{"compound": "substitutional zinc (Zn_Al) near the interface in an amorphous Al2O3-on-In3GaZn2O8 stack, both layers amorphous", "system": "at a depth of 2.3 Å in amorphous Al2O3 from interface 2, 4-fold coordinated by O", "method": "HISS", "remark": "one site in one model; shallow levels aren't counted", "stable charge with the Fermi level at the VBM of amorphous In3GaZn2O8 [e]": 0.00, "stable charge with the Fermi level at the CBM of amorphous In3GaZn2O8 [e]": -1}